First-principles data

Task: estimate the G0W0@ωB97X-D3(BJ)//ωB97X-D3(BJ) result for gaseous S(OMe)2 (name: dimethoxosulfur) (remark: not checked against measurements).
Answer: binding energy of occupied level 11 counted down from the HOMO, degenerate levels counted once 20.5 eV, binding energy of occupied level 12 counted down from the HOMO, degenerate levels counted once 23.0 eV, binding energy of occupied level 13 counted down from the HOMO, degenerate levels counted once 24.0 eV, binding energy of occupied level 14 counted down from the HOMO, degenerate levels counted once 31.7 eV and binding energy of occupied level 15 counted down from the HOMO, degenerate levels counted once 32.9 eV